- AlInB3N5 (Cm): r²SCAN (remark: doubtful: it includes the strain energy of another functional's geometry) energy of mixing from Al2B3N5 and In2B3N5 in the Imm2 structure 27.16 meV/atom